First-principles data

At the DD-PBE0 on HSE06 geometries level, Na_Al in w-AlN (charge +1, spin 3/2, about C3v symmetry, nucleus: Al with 4 N at 1.87 to 1.91 Å, 1.91 Å from the atom with the most spin, mean of 3 alike) shows a ²⁷Al CQ of 6.03 MHz and a spin density integrated over the atom's Voronoi cell of 0.001 electrons.
At the LAK on r²SCAN geometries level, an In atom (with a share of the trapped electrons; neighbours O at 2.11, 2.21, 2.21 and 2.57 Å; nearest metal Zn at 2.55 Å; 3.24 Å from the defect) at interstitial H (charge -1; as a hydroxyl; nearest metals Zn at 2.4 Å, Zn at 2.4 Å, Zn at 2.7 Å, Zn at 2.7 Å and Zn at 3.0 Å) in amorphous ternary oxide containing indium and zinc in a mole ratio of 1 to 5 (remark: such values missed their lab check, which had only other elements; a learned potential made the glass; it may ionize in a larger cell; metals trap two of the electrons, and in HSE06 such forms are almost never as stable as charge +1; includes a lasting rearrangement of the glass) shows an indium-115 quadrupolar coupling C_Q of -329 MHz and an electric field gradient asymmetry parameter of 0.51.
At the DFT (PBEsol) level, a single Mn adatom at a densely packed step edge of Ir(100) (remark: the same calculation in r2SCAN+rVV10 missed its lab check on barriers) shows an upper-terrace surface diffusion activation energy, hop mechanism of 0.820 eV, a ledge diffusion barrier, hopping at the foot of the step of 0.649 eV, an energy barrier for an adatom at the upper step edge to hop down to the lower terrace of 1.170 eV and an additional step-edge barrier for hopping down, taken as descent saddle energy minus terrace saddle energy of 0.388 eV.
At the r2SCAN meta-GGA level, an O atom (bonded to 3 In and 1 Zn at 2.00 to 2.36 Å) in amorphous ternary oxide containing indium and zinc in a mole ratio of 1 to 3 (quenched structure 7, no defects) (remark: such values missed their lab check; a learned potential made the glass) shows a ¹⁷O quadrupolar coupling constant C_Q of -2.12 MHz and an electric field gradient asymmetry parameter of 0.22.